Calculated properties

formula  space group  method  heat of formation [eV per atom]
Co2PtNi  P4/mmm  DFT-PBEsol  -0.06
Sn3CdS4  P-43m  DFT (LDA)  -0.25